Simulation summary

- RbAgHgS2 [Cmme]: r2SCAN+rVV10 crystallographic density Dx 5.79 g/cm^3, energy above the convex hull of competing phases 47 meV/atom, cohesive energy (E_coh) 2.76 eV per atom
- BaHg2Tl2 [P4/nmm]: PBEsol crystallographic density Dx 10.55 g/cm^3, total density of states (TDOS) at EF 0.48 per eV per atom
- cubic Laves phase ZrZn2: PBEsol crystallographic density Dx 7.63 g/cm^3, total density of states (TDOS) at EF 0.67 per eV per atom [experiment: density 7.16 g/cm³ (cubic)]
- Ca2Pt2Ga [Immm]: r2SCAN crystallographic density Dx 8.49 g/cm^3, energy above the convex hull of competing phases 24 meV/atom, cohesive energy (E_coh) 4.70 eV per atom, total density of states (TDOS) at EF 0.40 per eV per atom
- rhombohedral K2Sn2O3 [R-3m]: r2SCAN+rVV10 crystallographic density Dx 4.16 g/cm^3, energy above the convex hull of competing phases 8 meV/atom, cohesive energy (E_coh) 4.10 eV per atom [experiment: density 3.98 g/cm³ (rhombohedral)]
- Cs2NaAsO4 [P21/m]: r2SCAN crystallographic density Dx 4.60 g/cm^3, energy above the convex hull of competing phases -24 meV/atom, cohesive energy (E_coh) 3.97 eV per atom
- RaAl2F8 [I-42m]: r2SCAN crystallographic density Dx 4.54 g/cm^3, energy above the convex hull of competing phases 9 meV/atom, cohesive energy (E_coh) 5.39 eV per atom
- Pd4H3 [R-3m]: PBEsol crystallographic density Dx 10.86 g/cm^3, total density of states (TDOS) at EF 0.26 per eV per atom
- KNi2S3 [R-3m]: r2SCAN crystallographic density Dx 3.45 g/cm^3, energy above the convex hull of competing phases 13 meV/atom, cohesive energy (E_coh) 3.92 eV per atom
- BaPd [P6_3/mmc]: r2SCAN crystallographic density Dx 6.50 g/cm^3, energy above the convex hull of competing phases -20 meV/atom, cohesive energy (E_coh) 3.66 eV per atom, total density of states (TDOS) at EF 0.23 per eV per atom
- LiNbO3 [Pna2_1]: r2SCAN crystallographic density Dx 4.60 g/cm^3, energy above the convex hull of competing phases 31 meV/atom, cohesive energy (E_coh) 6.07 eV per atom [experiment: LiNbO3 (R3c): density 4.64 g/cm³ (298 K)]
- GdZrIr2H4 [Amm2]: r2SCAN crystallographic density Dx 11.31 g/cm^3, energy above the convex hull of competing phases 61 meV/atom, cohesive energy (E_coh) 4.81 eV per atom, total density of states (TDOS) at EF 0.22 per eV per atom
- Pb2AlTaO6 [Fm-3m]: r2SCAN crystallographic density Dx 9.88 g/cm^3, cohesive energy (E_coh) 5.85 eV per atom
- ZrTi2AlH [P4/mmm]: r2SCAN crystallographic density Dx 4.82 g/cm^3, cohesive energy (E_coh) 4.59 eV per atom, total density of states (TDOS) at EF 0.676 per eV per atom
- LaSbS3 [Pna2_1]: r2SCAN crystallographic density Dx 4.62 g/cm^3, energy above the convex hull of competing phases 22 meV/atom, cohesive energy (E_coh) 4.46 eV per atom
- Cs4CaF6 [R-3c]: r2SCAN crystallographic density Dx 4.37 g/cm^3, energy above the convex hull of competing phases 22 meV/atom, cohesive energy (E_coh) 4.16 eV per atom